r2SCAN+U gives monoclinic CaLaCuFeO6 (Pc) a heat of formation of -2.3 eV/atom.
r2SCAN gives orthorhombic ScAg5Zn2 (Amm2) a heat of formation of 0.0 eV/atom.
r2SCAN+U+rVV10 predicts that NaCaMnCl5 (C2/c) has a heat of formation of -2.1 eV/atom.
r2SCAN predicts that monoclinic Ba2In2Sn3 (C2/m) has a heat of formation of -0.6 eV/atom.
r2SCAN predicts that tetragonal Nb5W2 (I4/mmm) has a heat of formation of 0.0 eV/atom.
r2SCAN gives cubic Rb2PbHgF6 (Fm-3m) a heat of formation of -2.4 eV/atom.
r2SCAN+rVV10 predicts that rhombohedral Na4Y3UTe8 (R-3m) has a heat of formation of -1.5 eV/atom.
r2SCAN predicts that orthorhombic CmClF2 (Cmcm) has a heat of formation of -3.7 eV/atom.
r2SCAN gives monoclinic MnGaPa2O8 (C2/m) a heat of formation of -3.0 eV/atom.
r2SCAN predicts that tetragonal BaLaRh2N2 (P-4m2) has a heat of formation of -0.8 eV/atom.
r2SCAN predicts that orthorhombic Ce2Ru2Pb (Cmmm) has a heat of formation of -0.5 eV/atom.
r2SCAN gives tetragonal La2NiRhB2N2 (P-4m2) a heat of formation of -1.2 eV/atom.
r2SCAN gives MgAg6Ga (P-1) a heat of formation of 0.0 eV/atom.
r2SCAN+U gives triclinic Cr2Ti3Sn(PO4)6 (P1) a heat of formation of -2.6 eV/atom.
r2SCAN gives tetragonal YTiTaIr2 (I-4m2) a heat of formation of -0.8 eV/atom.
r2SCAN predicts that orthorhombic TaRhPt2 (Amm2) has a heat of formation of -0.7 eV/atom.
r2SCAN+rVV10 gives trigonal TlPbRuCl6 (P-31c) a heat of formation of -1.1 eV/atom.
r2SCAN predicts that cubic NiAsP (P213) has a heat of formation of -0.3 eV/atom.
r2SCAN gives orthorhombic Y3Au2Si3 (Cmcm) a heat of formation of -0.9 eV/atom.
r2SCAN+rVV10 gives rhombohedral Tl2CaMgBr6 (R-3) a heat of formation of -1.6 eV/atom.
r2SCAN+rVV10 gives tetragonal MnGeOSe (P4/nmm) a heat of formation of -0.7 eV/atom.
r2SCAN+rVV10 predicts that triclinic CdIn2Te2Se2 (P1) has a heat of formation of -0.6 eV/atom.
r2SCAN gives tetragonal MgMnPd2 (P4/mmm) a heat of formation of -0.6 eV/atom.
r2SCAN predicts that orthorhombic Nb3W3Mo2 (Immm) has a heat of formation of -0.1 eV/atom.